Calculated properties

r2SCAN gives Mg3 Pd4 Sn1 (I4/mmm, tetragonal) a plasma frequency of 6.81 eV, an rms Fermi velocity ⟨v_F²⟩^(1/2) of 8.94 ×10⁵ m/s, an interconnect figure of merit ρλ of 9.72 ×10⁻¹⁶ Ω m², a minimum plasma frequency of 6.79 eV, a highest plasma frequency ω_p in any direction of 6.85 eV and a best-axis ρλ of 9.55 ×10⁻¹⁶ Ω m².

r2SCAN predicts that Au1 Se2 Sn1 (R-3m, rhombohedral) has a plasma frequency of 5.58 eV, an rms Fermi velocity ⟨v_F²⟩^(1/2) of 11.5 ×10⁵ m/s, an interconnect figure of merit ρλ of 18.6 ×10⁻¹⁶ Ω m², a minimum plasma frequency of 5.31 eV, a highest plasma frequency ω_p in any direction of 5.71 eV and a best-axis ρλ of 17.8 ×10⁻¹⁶ Ω m².

r2SCAN predicts that Ir2 Ni8 W1 (P-1, triclinic) has a plasma frequency of 2.51 eV, an rms Fermi velocity ⟨v_F²⟩^(1/2) of 1.73 ×10⁵ m/s, an interconnect figure of merit ρλ of 15.3 ×10⁻¹⁶ Ω m², a minimum plasma frequency of 2.15 eV, a highest plasma frequency ω_p in any direction of 2.83 eV and a best-axis ρλ of 12.8 ×10⁻¹⁶ Ω m².

r2SCAN gives La2 Pd4 Si3 Sn1 (P-4m2, tetragonal) a plasma frequency of 4.72 eV, an rms Fermi velocity ⟨v_F²⟩^(1/2) of 5.40 ×10⁵ m/s, an interconnect figure of merit ρλ of 12.8 ×10⁻¹⁶ Ω m², a minimum plasma frequency of 3.34 eV, a highest plasma frequency ω_p in any direction of 5.28 eV and a best-axis ρλ of 10.4 ×10⁻¹⁶ Ω m².

r2SCAN predicts that TaMo10 (C2/m) has a plasma frequency of 6.76 eV, an rms Fermi velocity ⟨v_F²⟩^(1/2) of 7.67 ×10⁵ m/s, an interconnect figure of merit ρλ of 8.73 ×10⁻¹⁶ Ω m², a minimum plasma frequency of 6.49 eV, a highest plasma frequency ω_p in any direction of 7.10 eV and a best-axis ρλ of 8.25 ×10⁻¹⁶ Ω m².

r2SCAN gives Ti2Nb4Si3C3 (C2/c) a plasma frequency of 4.00 eV, an rms Fermi velocity ⟨v_F²⟩^(1/2) of 4.15 ×10⁵ m/s, an interconnect figure of merit ρλ of 14.8 ×10⁻¹⁶ Ω m², a minimum plasma frequency of 3.16 eV, a highest plasma frequency ω_p in any direction of 4.40 eV and a best-axis ρλ of 12.8 ×10⁻¹⁶ Ω m².

r2SCAN predicts that Cu1 Mn1 Pd2 (I4/mmm, tetragonal) has a plasma frequency of 5.15 eV, an rms Fermi velocity ⟨v_F²⟩^(1/2) of 6.52 ×10⁵ m/s, an interconnect figure of merit ρλ of 12.7 ×10⁻¹⁶ Ω m², a minimum plasma frequency of 5.05 eV, a highest plasma frequency ω_p in any direction of 5.33 eV and a best-axis ρλ of 11.5 ×10⁻¹⁶ Ω m².

r2SCAN gives Ga2 La1 Mg1 (Pnma, orthorhombic) a plasma frequency of 3.31 eV, an rms Fermi velocity ⟨v_F²⟩^(1/2) of 4.89 ×10⁵ m/s, an interconnect figure of merit ρλ of 23.7 ×10⁻¹⁶ Ω m², a minimum plasma frequency of 2.40 eV, a highest plasma frequency ω_p in any direction of 3.73 eV and a best-axis ρλ of 19.5 ×10⁻¹⁶ Ω m².

r2SCAN predicts that B4 Cr1 Tb1 (Pbam, orthorhombic) has a plasma frequency of 0.83 eV, an rms Fermi velocity ⟨v_F²⟩^(1/2) of 2.54 ×10⁵ m/s, an interconnect figure of merit ρλ of 189 ×10⁻¹⁶ Ω m², a minimum plasma frequency of 0.69 eV, a highest plasma frequency ω_p in any direction of 0.93 eV and a best-axis ρλ of 158 ×10⁻¹⁶ Ω m².

r2SCAN+rVV10 predicts that Sb4 Te1 Y5 (I4/mmm, tetragonal) has a plasma frequency of 3.04 eV, an rms Fermi velocity ⟨v_F²⟩^(1/2) of 7.27 ×10⁵ m/s, an interconnect figure of merit ρλ of 39.2 ×10⁻¹⁶ Ω m², a minimum plasma frequency of 2.51 eV, a highest plasma frequency ω_p in any direction of 3.27 eV and a best-axis ρλ of 34.0 ×10⁻¹⁶ Ω m².

r2SCAN predicts that Co1 La1 N1 (P42/mmc, tetragonal) has a plasma frequency of 2.37 eV, an rms Fermi velocity ⟨v_F²⟩^(1/2) of 3.75 ×10⁵ m/s, an interconnect figure of merit ρλ of 33.5 ×10⁻¹⁶ Ω m², a minimum plasma frequency of 0.35 eV, a highest plasma frequency ω_p in any direction of 2.89 eV and a best-axis ρλ of 22.6 ×10⁻¹⁶ Ω m².

r2SCAN predicts that Ge1 Ni2 Sc1 (P63/mmc, hexagonal) has a plasma frequency of 4.54 eV, an rms Fermi velocity ⟨v_F²⟩^(1/2) of 4.67 ×10⁵ m/s, an interconnect figure of merit ρλ of 12.0 ×10⁻¹⁶ Ω m², a minimum plasma frequency of 2.86 eV, a highest plasma frequency ω_p in any direction of 5.19 eV and a best-axis ρλ of 9.65 ×10⁻¹⁶ Ω m².

r2SCAN gives La7Al (Fm-3m) a plasma frequency of 3.18 eV, an rms Fermi velocity ⟨v_F²⟩^(1/2) of 3.45 ×10⁵ m/s and an interconnect figure of merit ρλ of 17.6 ×10⁻¹⁶ Ω m².

r2SCAN gives Ca2 Mg1 Sn1 (Fm-3m, cubic) a plasma frequency of 3.00 eV, an rms Fermi velocity ⟨v_F²⟩^(1/2) of 4.88 ×10⁵ m/s and an interconnect figure of merit ρλ of 30.7 ×10⁻¹⁶ Ω m².

r2SCAN predicts that Ga3 Zn3 Zr2 (Pmmm, orthorhombic) has a plasma frequency of 5.23 eV, an rms Fermi velocity ⟨v_F²⟩^(1/2) of 8.22 ×10⁵ m/s, an interconnect figure of merit ρλ of 15.7 ×10⁻¹⁶ Ω m², a minimum plasma frequency of 5.00 eV, a highest plasma frequency ω_p in any direction of 5.39 eV and a best-axis ρλ of 14.3 ×10⁻¹⁶ Ω m².

r2SCAN gives W3Ru (Pm-3n) a plasma frequency of 4.29 eV, an rms Fermi velocity ⟨v_F²⟩^(1/2) of 3.24 ×10⁵ m/s and an interconnect figure of merit ρλ of 9.62 ×10⁻¹⁶ Ω m².

r2SCAN predicts that C2 Ta3 Zn1 (P63/mmc, hexagonal) has a plasma frequency of 3.18 eV, an rms Fermi velocity ⟨v_F²⟩^(1/2) of 3.62 ×10⁵ m/s, an interconnect figure of merit ρλ of 19.0 ×10⁻¹⁶ Ω m², a minimum plasma frequency of 2.74 eV, a highest plasma frequency ω_p in any direction of 3.38 eV and a best-axis ρλ of 16.7 ×10⁻¹⁶ Ω m².

r2SCAN gives C1 S3 Te4 Y8 (R-3m, rhombohedral) a plasma frequency of 2.24 eV, an rms Fermi velocity ⟨v_F²⟩^(1/2) of 3.90 ×10⁵ m/s, an interconnect figure of merit ρλ of 42.1 ×10⁻¹⁶ Ω m², a minimum plasma frequency of 1.51 eV, a highest plasma frequency ω_p in any direction of 2.53 eV and a best-axis ρλ of 34.5 ×10⁻¹⁶ Ω m².

r2SCAN predicts that Al3 Bi1 Pd12 (P4/mmm, tetragonal) has a plasma frequency of 3.40 eV, an rms Fermi velocity ⟨v_F²⟩^(1/2) of 3.26 ×10⁵ m/s, an interconnect figure of merit ρλ of 16.9 ×10⁻¹⁶ Ω m², a minimum plasma frequency of 2.97 eV, a highest plasma frequency ω_p in any direction of 3.60 eV and a best-axis ρλ of 15.3 ×10⁻¹⁶ Ω m².

r2SCAN+U predicts that Ni1 O6 Pt2 (P-31m, trigonal) has a plasma frequency of 1.32 eV, an rms Fermi velocity ⟨v_F²⟩^(1/2) of 1.53 ×10⁵ m/s, an interconnect figure of merit ρλ of 45.5 ×10⁻¹⁶ Ω m², a minimum plasma frequency of 1.11 eV, a highest plasma frequency ω_p in any direction of 1.66 eV and a best-axis ρλ of 29.0 ×10⁻¹⁶ Ω m².

r2SCAN predicts that Ga3 Hf2 (P4/m, tetragonal) has a plasma frequency of 3.94 eV, an rms Fermi velocity ⟨v_F²⟩^(1/2) of 4.87 ×10⁵ m/s, an interconnect figure of merit ρλ of 16.7 ×10⁻¹⁶ Ω m², a minimum plasma frequency of 3.35 eV, a highest plasma frequency ω_p in any direction of 4.21 eV and a best-axis ρλ of 15.7 ×10⁻¹⁶ Ω m².

r2SCAN gives In1 Pt1 Sr3 (C2/m, monoclinic) a plasma frequency of 2.53 eV, an rms Fermi velocity ⟨v_F²⟩^(1/2) of 4.14 ×10⁵ m/s, an interconnect figure of merit ρλ of 33.7 ×10⁻¹⁶ Ω m², a minimum plasma frequency of 1.98 eV, a highest plasma frequency ω_p in any direction of 3.17 eV and a best-axis ρλ of 23.9 ×10⁻¹⁶ Ω m².

r2SCAN gives Mn4 Sc1 Ta1 (R3m, rhombohedral) a plasma frequency of 2.98 eV, an rms Fermi velocity ⟨v_F²⟩^(1/2) of 3.09 ×10⁵ m/s, an interconnect figure of merit ρλ of 18.9 ×10⁻¹⁶ Ω m², a minimum plasma frequency of 2.79 eV, a highest plasma frequency ω_p in any direction of 3.31 eV and a best-axis ρλ of 15.8 ×10⁻¹⁶ Ω m².

r2SCAN gives Ag7 Mg12 Sr2 (P-6, hexagonal) a plasma frequency of 4.74 eV, an rms Fermi velocity ⟨v_F²⟩^(1/2) of 6.75 ×10⁵ m/s, an interconnect figure of merit ρλ of 16.1 ×10⁻¹⁶ Ω m², a minimum plasma frequency of 4.28 eV, a highest plasma frequency ω_p in any direction of 5.56 eV and a best-axis ρλ of 12.0 ×10⁻¹⁶ Ω m².